Calculated properties

At the harmonic transition-state theory on RPBE//rev-vdW-DF2 level, the reaction SiH2Cl2* → SiH2Cl* + Cl* on Si-terminated CoSi2(111) precovered with 6.3 CH2CHCH2 per nm² (cell cross-section 1.12 nm^2) (remark: the layer rearranges into a higher form than its reference, and a lower one may exist; the search may have missed a lower arrangement of the layer; only an estimate, as no saddle converged) shows a log10 of the probability of reaction per impinging gas molecule at 300 °C, provided the layer does not block it of -82.4. At the ωB97X-D3(BJ) level, gaseous Ti(NH2)3(NMe2)⁻ (doublet, anion of: triamido(dimethylamido)titanium) shows a Hirshfeld partial charge on titanium of 0.37 e, a Hirshfeld charge per amido ligand of -0.32 e, a Hirshfeld charge on the NMe2 ligand of -0.40 e, a spin population (Hirshfeld) of the titanium atom of 0.89, a net Hirshfeld spin per NH2 fragment of 0.03 and a spin population (Hirshfeld) on N(CH3)2 of 0.03. According to RPBE, the (105)[010] symmetric tilt grain boundary in C11b MoSi2 (remark: not checked against measurements) has a γ_GB of 1.508 J m⁻². According to ωB97M-V//ωB97X-D3(BJ), dissociative attachment of a free electron to an isolated AuI molecule to form Au⁻ and I (remark: not checked against measurements; includes a large, rough spin-orbit shift) has a 0 K thermochemical limit for the reaction of 0.37 eV. At the r2SCAN+rVV10 level, Pmn21-HfO2 (polar orthorhombic) as a freestanding (100) slab 5 cation layers thick (indices based on a 3.4 × 5.1 × 3.8 Å unit cell, bare surfaces) (remark: not checked against measurements) shows a fraction of the bulk polar displacement present at the slab centre, along the bulk polar direction of 107 %, a magnitude of the in-plane relative cation–anion displacement in the middle of the slab of 0.339 Å and an absolute out-of-plane polar displacement of the cations with respect to the anions at mid-film of 0.000 Å. At the B3LYP-D4/C-PCM level, the first transition state in the aqueous cleavage of the Si-O bond of Si(OH)3-OSi(OSiH3)3 (a cluster model of SiO2) by HF (3 further explicit waters, etchant at 1 mol/L, associative path; at this point: Si-F forms and 3 H transfers) shows a d(Si–O) for the bond to the leaving group of 1.687 Å, a magnitude of the imaginary wavenumber of 176 cm^-1, a Si-F distance (forming bond) of 2.120 Å and an angle between the forming bond and the leaving-group bond of 177 °. At the LAK + Boltzmann transport with a constant mean free path level, orthorhombic Al3 Ni1 Y1 in No. 62 (structure optimized with r2SCAN, axes chosen so that c > a > b) (remark: the same calculation in r2SCAN missed its lab check; a component's sign depends on the scattering that is assumed; so anisotropic that a polycrystal's value can lie far from the mean) shows an initial slope dρ_H/dB of the ordinary Hall resistivity for B ∥ a at 295 K (negative if electron-like) of 2.37 ×10⁻¹⁰ m³/C, a 295 K ordinary Hall coeff. (low field, B along b, − for electrons, + for holes) of 7.43 ×10⁻¹⁰ m³/C, a R_H (ordinary, B → 0, B ∥ c, T = 295 K, negative if electron-like) of -0.488 ×10⁻¹⁰ m³/C and an ordinary ⟨R_H⟩ (295 K, B → 0, orientation average) of 3.10 ×10⁻¹⁰ m³/C. At the HSE06 ΔSCF on r2SCAN geometries level, an In atom (neighbours O at 2.08, 2.09, 2.12, 2.20 and 2.46 Å; nearest metal In at 3.26 Å; 3.09 Å from the defect) at interstitial H (charge +1; as a hydroxyl; nearest metals In at 2.9 Å, In at 2.9 Å, In at 2.9 Å, In at 3.1 Å and In at 3.1 Å) in amorphous In2O3 (remark: not checked against measurements; a learned potential made the glass; without the cell's charged background, about 0.2 eV higher per unit of positive charge) shows a core-electron binding energy shift ΔCEBE of In 3d from the In mean in the defect-free film of 0.30 eV. At the CCSD(T)//ωB97X-D3(BJ) level, the F⁻ + SbBr2⁺ ion-pair channel of gas-phase SbFBr2 under electron impact (remark: not checked against measurements) shows a 0 K thermochemical limit for the reaction of 9.33 eV. According to PBE0-D3(BJ), the gas-phase reaction AlMe2F → AlMe2 + F (remark: not checked against measurements) has a BDE_298 of 644.7 kJ/mol and a reaction entropy ΔS_r (298 K, 1 bar) of 125 J/(mol K). According to r²SCAN, an O atom (bonded to 2 Ga and 1 Zn at 1.81 to 2.00 Å) in amorphous InGaZnO4 with a low mass density of 4.75 g cm⁻³ (defect-free, melt-quenched sample 8) (remark: such values missed their lab check; a learned potential made the glass) has a ¹⁷O quadrupole coupling C_Q (eQV_zz/h) of 4.94 MHz and a η_Q of 0.62. According to GGA-PBEsol, Ag self-diffusion along the Σ5 (310)[001] symmetric tilt grain boundary in fcc Ag (remark: the same calculation in r2SCAN missed its lab check) has an energy required to form an Ag vacancy of 0.64 eV and a formation energy E_f of the Ag self-interstitial defect of 0.33 eV. At the HSE06 on r2SCAN geometries level, interstitial Cu in amorphous Ta3N5 (net charge +1, Fermi energy at midgap, cell average over ground-state sites) (remark: not checked against measurements; a learned potential made the glass) shows a solution energy relative to a free Cu atom of -3.75 eV. According to RPBE//rev-vdW-DF2, SiF3CH3(a) → SiF2CH3(a) + F(a) on NiSi(111)-Ni/Si (remark: not checked against measurements) has an energy of reaction with all species adsorbed separately of -0.70 eV. According to DFT-LDA, wurtzite GaN with Lu on 8.33% of the cation sites ((0001) film at +3% biaxial strain, one quasi-random Ga44Lu4N48 cell) (remark: not checked against measurements) has a κ_⊥ (static, perpendicular to c, fixed strain) of 11.00 and a clamped static relative permittivity along the c axis of 12.17. At the ωB97X-D3(BJ) level, gaseous In(SiH3)3⁻ (doublet, anion of: tris(silyl)indium) shows a zero-point vibrational energy (ZPVE) of 1.964 eV. According to rev-vdW-DF2, the reaction cyclo[CH(SiH2)CHCHCHCH]* → (Cp)* + SiH2* on Si-terminated NbSi2(10-12) (remark: not checked against measurements) has an energy of reaction with all species adsorbed separately of 0.27 eV. According to r2SCAN+rVV10//rev-vdW-DF2, CH3C adsorbed on Si/Ti-terminated Ti5Si3(0001) (remark: the same calculation in rev-vdW-DF2 missed its lab check; run without spin, with rev-vdW-DF2's change with spin added; the program warned about an electronic state) has a formation energy with CH4(g) and H2(g) as reference states of 0.82 eV. At the HSE06 (partly with r2SCAN force constants) + T-matrix and Boltzmann transport level, interstitial F in elemental silicon (charge -1, defect conc. 1E20 cm-3, w/o free-carrier scattering) (remark: the same calculation in r2SCAN missed its lab check on dopants that give free carriers) shows a drop in κ_lat at T = 300 K of 36 % and a defect contribution to the thermal resistivity at 300 K of 3.2 m K/kW. According to ωB97M-V//ωB97X-D3(BJ), the gas-phase dissociation Bi(SH) → Bi + SH (remark: not checked against measurements) has a dissociation energy at 0 K of 2.30 eV. According to HSE, tetragonal ZrO2:In,Nb (P42/nmc, 6.25% In and 6.25% Nb relative to all cations) (cell and ions relaxed to zero stress, single Zr28In2Nb2O64 SQS cell) (remark: the same calculation in r2SCAN+rVV10 missed its lab check) has a mean static dielectric constant at fixed strain of 62.1, a smallest principal component of the clamped static dielectric tensor of 18.5, an intermediate principal static dielectric constant at constant strain of 78.4 and a largest principal static dielectric constant at fixed strain of 89.4. According to r²SCAN, a Ga atom (bonded to 4 O; 3.41 Å from the defect) at an O vacancy holding one H (charge -1; as H on metal; the missing O was bonded to 4 Zn; nearest metals Zn at 1.9 Å, Zn at 2.1 Å, Zn at 2.1 Å, Zn at 2.8 Å and Zn at 3.0 Å) in a-InGaZnO (In:Ga:Zn = 1:1:4) (remark: such values missed their lab check; a learned potential made the glass; it may ionize in a larger cell; metals trap two of the electrons, and in HSE06 such forms are almost never as stable as charge +1) has a ⁷¹Ga quadrupolar coupling constant C_Q of -14.5 MHz and a η_Q of 0.88. According to ωB97M-V//ωB97X-D3(BJ), the gas-phase dissociative ionization e⁻ + SiH2(OMe) → SiH2 + OCH3⁺ (rearranged) + 2 e⁻ (remark: not checked against measurements) has a 0 K thermochemical limit for the reaction of 10.73 eV. According to HSE, LaNi9Si2 in I41/amd (r2SCAN structure) has a Sharvin conductance per unit area through the (001) plane of 0.475 ×10¹⁵ S/m², a Sharvin conductance per unit area through the (100) plane of 0.309 ×10¹⁵ S/m², a Sharvin conductance per unit area through the (110) plane of 0.321 ×10¹⁵ S/m², a Sharvin conductance per unit area through the (101) plane of 0.439 ×10¹⁵ S/m² and a Sharvin conductance per unit area through the (111) plane of 0.419 ×10¹⁵ S/m². According to optB88-vdW//rev-vdW-DF2, SiClI2 adsorbed on Ni-terminated δ-Ni2Si(100) (axes b < a < c) (remark: the same calculation in rev-vdW-DF2 missed its lab check; a bond is so stretched that an adsorbate may be little more than its pieces; some starts fell apart, so it may be short-lived) has a formation energy referenced to gas-phase HCl, SiH4, HI and H2 of -4.84 eV. At the ωB97X-D3(BJ) level, gaseous Cr(CO)5⁺ (doublet, cation of: pentacarbonylchromium) (remark: a ground state's spin is unsure) shows a zero-point vibrational energy (ZPVE) of 1.103 eV. According to r2SCAN + SOC + Boltzmann transport with a constant relaxation time, cubic Au2 Pb1 in No. 227 (r2SCAN lattice parameters and atomic positions) (remark: the same calculation in r2SCAN missed its lab check on Hall coefficients for a constant mean free path) has an ordinary Hall coefficient for ω_cτ ≪ 1 at 295 K (R_H < 0 for electrons) of -39.9 ×10⁻¹⁰ m³/C. According to rev-vdW-DF2, the dissociation of adsorbed CH2C(C)C(C)CH2O into adsorbed CH2C(C)C(C)CHO and H on Ru(0001) has a carbon-hydrogen distance in the activated complex (bond being broken) of 1.59 Å, a magnitude of the imaginary frequency at the transition state in the rigid-slab approximation of 849 cm^-1, a net atomic Bader charges summed over the adsorbate in the transition state of -1.66 e and a ZPE correction to the forward barrier of -0.18 eV. According to rev-vdW-DF2, an adlayer of SiH3 on Si-terminated PtSi(011) (axes b < a < c) (cell cross-section 1.58 nm^2) has a work function Φ at 0.6 nm⁻² of 4.97 eV, a Δq_Bader per adsorbate (mean, negative for electron gain) at 0.6 nm⁻² of 0.17 e, a work function Φ at 2.5 nm⁻² of 4.81 eV, a Δq_Bader per adsorbate (mean, negative for electron gain) at 2.5 nm⁻² of 0.14 e, a work function Φ at 3.8 nm⁻² of 4.75 eV and a Δq_Bader per adsorbate (mean, negative for electron gain) at 3.8 nm⁻² of 0.12 e. According to LAK on r2SCAN geometries, an O atom (neighbours Ga at 1.90 Å (which has 4 O), Zn at 2.03 Å (4 O), Ga at 2.03 Å (5 O), In at 2.19 Å (5 O); 2.37 Å from the defect) at an O vacancy (charge +1; the missing O was bonded to 1 In and 2 Ga; nearest metals Ga at 1.8 Å, In at 2.1 Å, Ga at 2.6 Å, Ga at 3.4 Å and Ga at 3.7 Å) in amorphous In-Ga-Zn oxide (In:Ga:Zn = 2:3:1) (remark: not checked against measurements; a learned potential made the glass; this form is never the stable one in HSE06) has a contact hyperfine parameter for O-17 of -87.0 MHz, a smallest-magnitude principal component of the oxygen-17 hyperfine interaction of -79.0 MHz, a ¹⁷O HFC tensor principal value of intermediate magnitude of -79.0 MHz and a ¹⁷O HFC tensor principal value of greatest magnitude of -102 MHz. At the B3LYP-D4/C-PCM level, the transition state in the aqueous oxidation of the Si-Si bond of Si(SiH3)2(OH)-SiH3 (a cluster model of silicon) by Cl2 (3 further explicit waters, etchant at 1 mol/L, one-step oxidation; at this point: 2 Si-Cl bonds form, Si-Si breaks and Cl-Cl breaks) shows a Si-Si bond distance (bond to the leaving group) of 2.514 Å, a magnitude of the imaginary wavenumber of 154 cm^-1, a Si-Cl distance (forming bond) of 2.790 Å and an angle between the forming bond and the leaving-group bond of 63 °. At the r2SCAN (VASP) level, S_C at a single Shockley stacking fault (1SSF) of type (3,1) on (0001) in hexagonal carborundum in No. 186 (4H polytype, Zhdanov stacking sequence running towards the silicon face, in the 0 charge state) shows a sulfur Bader net charge at the nearest site to the fault plane of -1.6 e, a distance from S on the site closest to the fault plane to its nearest Si neighbor of 2.203 Å, an off-center displacement of S at the site closest to the fault plane of 0.02 Å, a Q_Bader(S), far from the fault of -1.6 e, a smallest sulfur–silicon separation well away from the fault of 2.162 Å and a distance of the S atom from its ideal site in the bulk-like region far from the fault of 0.07 Å.